* CHNH2* → CNH2* + H* on Ru(10-15): optB88-vdW//rev-vdW-DF2 (remark: not checked against measurements) surface reaction energy ΔE, each adsorbate in its own cell -0.51 eV
* TiN(111), with a full layer of O in the places of the next N, and H on one O in three, reaction O-H* + Ru(EtCp)2 → O-Ru(EtCp)* + EtCpH (Ru(EtCp)2 = bis(ethylcyclopentadienyl)ruthenium) at a full inhibitor layer of trimethoxy(propyl)silane (bound by Si(nPr)(OMe)3 + H* → SiC5H13O2* + CH4O; 1.8 per nm²), 1.62 nm² cell: r2SCAN+rVV10 (remark: not checked against measurements) ΔE_rxn (separated reactants → separated products) 1.73 eV
* reaction Mo(N(CH3)2)4* → Mo(CH3NCH2)(N(CH3)2)3* + H* on Mo(321): RPBE//rev-vdW-DF2 (remark: this method puts whole depositions too far uphill) surface reaction energy ΔE, each adsorbate in its own cell -1.17 eV
* CH3OH* → CH2OH* + H* on Al/Sc-terminated Al3Sc(111): RPBE//rev-vdW-DF2 (remark: not checked against measurements) surface reaction energy ΔE, each adsorbate in its own cell 0.38 eV
* bare Ir(111), reaction RuCp2 → Ru(C5H5)* + C5H5* (dissociative adsorption), 1.02 nm² cell: r2SCAN+rVV10 (remark: not checked against measurements; crowded by its periodic images) reaction energy from separated reactants to product -3.15 eV
* OH-terminated amorphous Al2O3 (7.2 OH nm⁻²), reaction [C3H4F3S]* + MoCl5 → Cl* + [C3H4F3S]MoCl4 at a full inhibitor layer of CF3C2H4SH (bound by CF3C2H4SH + OH* → C3H4SF3* + H2O; 2.7 per nm²), surface cell area 1.11 nm²: rev-vdW-DF2//r2SCAN+rVV10 (remark: not checked against measurements; one patch of a glass that a learned potential made; the slab has a lower form) ΔE_rxn (separated reactants → separated products) -0.60 eV
* OH-terminated amorphous HfO2 (6.7 OH nm⁻²), reaction O-H* + HfCp2Me2 → O-Hf(C5H5)Me2* + CpH (HfCp2Me2 = bis(cyclopentadienyl)dimethylhafnium) at a full inhibitor layer of bis(dimethylamino)dimethylsilane (bound by SiMe2(NMe2)2 + H* → SiC4H12N* + C2H7N; 1.7 per nm²), less one molecule per cell,, surface cell area 1.19 nm²: rev-vdW-DF2//r2SCAN+rVV10 (remark: not checked against measurements; includes a rearrangement of the surface; one patch of a glass that a learned potential made) reaction energy to the adsorbed products, relative to the separated reactants -0.66 eV
* SiH(CH3)2* → Si(CH3)2* + H* on Ni(111): rev-vdW-DF2 (remark: not checked against measurements) surface reaction energy ΔE, each adsorbate in its own cell -0.23 eV
* reaction step from Al(CH3)3Cl* and WCl4* to Al(CH3)2Cl* and W(CH3)Cl4* on the W(110) facet: RPBE//rev-vdW-DF2 (remark: this method puts whole depositions too far uphill; a bond is so stretched that an adsorbate may be little more than its pieces) surface reaction energy ΔE, each adsorbate in its own cell 0.04 eV
* Rh(111) with a terrace Cl density of 6.0 per nm², etch step *RhCl2 + *Cl → RhCl3(g) (the Rh is an adatom, and takes Cl from the terrace), 0.99 nm² supercell: r2SCAN+rVV10 (remark: not checked against measurements; another form of the site takes a further ligand with no barrier; r2SCAN+rVV10's magnetism here may be an artefact; the open-shell product is less sure) net reaction energy after product desorption 3.78 eV
* SiO(a) → O(a) + Si(a) dissociation step on the Al/Co-terminated CoAl(110) facet: RPBE//rev-vdW-DF2 (remark: not checked against measurements) surface reaction energy ΔE, each adsorbate in its own cell -0.02 eV
* the reaction HBr* → Br* + H* on Si-terminated Mo3Si(110): optB88-vdW//rev-vdW-DF2 (remark: not checked against measurements) surface reaction energy ΔE, each adsorbate in its own cell -0.95 eV
* H-terminated Si(100)-(2×1) (one H per dimer atom), etch step (*Si)SiH3 → *SiH + SiH2(g) (SiH2 leaving; once the site has reacted with 2 H2), cell area 1.18 nm²: HSE06-D3(BJ)//r2SCAN+rVV10 with a ωB97M-V cluster correction (remark: r2SCAN+rVV10 missed its lab check on desorption; may include the relief of strain in an etched pit) ΔEr (final state: separated products) 2.57 eV
* OH-terminated amorphous SiO2 (4.1 OH nm⁻²), reaction C2H2N3* + H* → triazole at a full inhibitor layer of 1,2,4-triazole (bound by triazole + OH* → C2H2N3* + H2O; 3.4 per nm²), surface cell area 1.45 nm²: optB88-vdW//r2SCAN+rVV10 (remark: r2SCAN+rVV10 missed its lab check on layers' densities and losses; one patch of a glass that a learned potential made; the slab has a lower form) reaction energy including product desorption 2.08 eV
* H-covered GaN(0001), strained by +3.0% in its plane, reaction H* + H* → H2(g) (recombinative desorption) at two neighbouring top atoms (Ga-H and Ga-H), H coverage of 3/4 monolayer, surface supercell of 1.11 nm²: RPBE//r2SCAN+rVV10 (remark: not checked against measurements) energy of reaction to the separated products 1.91 eV, energy of reaction to the adsorbed products (desorption not included) 1.97 eV, E_des (product) -0.06 eV
* elementary step CH3C(CH2)C(CH2)CH2* + * → CH2C(CH2)C(CH2)CH2* + H* on RuAl(100) with Al termination: r2SCAN+rVV10//rev-vdW-DF2 (remark: not checked against measurements) surface reaction energy ΔE, each adsorbate in its own cell -0.08 eV
* reaction Ti(CH3NCH2)* → Ti* + CH3NCH2* on Si-terminated C54-TiSi2(111): optB88-vdW//rev-vdW-DF2 (remark: this method puts whole depositions too far uphill) surface reaction energy ΔE, each adsorbate in its own cell 0.16 eV
* bare copper(111), reaction AcOH → OAc* + H* (by O-H scission; AcOH = acetic acid), surface cell area 0.88 nm²: rev-vdW-DF2//r2SCAN+rVV10 (remark: not checked against measurements) reaction energy to the adsorbed products, relative to the separated reactants -0.72 eV
* the reaction SiH3Cl* → SiH3* + Cl* on Ru/Si-terminated CsCl-type RuSi(110): RPBE//rev-vdW-DF2 (remark: not checked against measurements) surface reaction energy ΔE, each adsorbate in its own cell 0.48 eV
* reaction between the adsorbates Al(CH3CH(CH2)CH3) and H that leaves one Al adatom and surface-bound CH3CH(CH3)CH3 on RhAl(110) terminated by aluminum and rhodium: RPBE//rev-vdW-DF2 (remark: this method puts whole depositions too far uphill) surface reaction energy ΔE, each adsorbate in its own cell 0.67 eV
* amorphous Si3N4 surface terminated with 4.3 NH2 and 4.3 NH per nm², etch step (*N)3Si(NH2) + HF(g) + NH3(g) → (*N)3SiF + NH3(g) + NH3(g) (HF replacing NH2, with NH3 as the proton's relay), scission of the 1.72 Å bond at the Si with starting Si-N bonds of 1.72, 1.75, 1.77 and 1.77 Å, in-plane cell area 1.16 nm²: RPBE//r2SCAN+rVV10 (remark: not checked against measurements; its edge-sharing tetrahedra may be unusually reactive; one patch of a glass that a learned potential made; one site of one small amorphous model; the surface is metastable, as it has a lower form) ΔE (separated reactants → separated products) -1.18 eV, energy change on forming the adsorbed products from the separated reactants -1.25 eV, energy cost of releasing both volatile products from the surface into the gas phase 0.08 eV
* CH2OH* → HCHO* + H* on Hf/N-terminated HfN(100): rev-vdW-DF2 (remark: not checked against measurements; the program warned about an electronic state) surface reaction energy ΔE, each adsorbate in its own cell -0.83 eV
* cleavage of CH3CH* into CH3* and CH* on IrSi(011) terminated by Si (axis convention b < a < c): optB88-vdW//rev-vdW-DF2 (remark: not checked against measurements) surface reaction energy ΔE, each adsorbate in its own cell 0.33 eV
* reaction Al(CH3CH(CH2)CH3)Cl* → Al(CH3CH(CH2)CH3)* + Cl* on Al-terminated θ-CuAl2(001): RPBE//rev-vdW-DF2 (remark: this method puts whole depositions too far uphill) surface reaction energy ΔE, each adsorbate in its own cell 0.13 eV
* CH3Cl* → CH3* + Cl* on Co/Si-terminated CoSi2(110): RPBE//rev-vdW-DF2 (remark: not checked against measurements) surface reaction energy ΔE, each adsorbate in its own cell -1.06 eV
* cyclo[C(CH2CH3)(SiI)CHCHCHCH]* → EtCp* + SiI* on Ni/Si-terminated NiSi(111): rev-vdW-DF2 (remark: not checked against measurements) surface reaction energy ΔE, each adsorbate in its own cell -1.00 eV